Simulation summary

Compound, Symmetry, Case, Method, Calculated band gap [eV]
Al5 Zn3, "R3̄m, no. 166", -, HSE, 0.00
K1 Na1 Rb1 Sb1(110) surface, "F4̄3m, no. 216", 5.8 Å thick, r²SCAN, 0.40